First-principles data

Task: estimate the HSE06 result for the O-site Cl dopant in a-InGaZnO4 (270 K/ps quench) (EF − E_CBM = 0, vs. ½Cl2 and ½O2) (remark: a learned potential made the glass; not checked against measurements; some of its traps are shallow in r2SCAN, and may ionise in a larger cell).
Answer: formation energy standard deviation among defect sites, charge -1 0.87 eV